DFT results

When Sc4AsSb2Bi (space group P2/m) (at 1 GPa) is calculated with r²SCAN, the volume is 24.3 Å³ per atom.

We ran r²SCAN+rVV10 on Ti2NiZn5 (space group I4/mmm) and found that its volume is 13.7 Å³ per atom.

We ran HSE06+D3 on TiSn3SSe7 (space group P3m1) (+1.5% biaxial strain in the (0001) plane) and found that its volume is 25.7 Å³ per atom.

When TaRh2 (space group Immm) is calculated with r²SCAN, the volume is 15.1 Å³ per atom.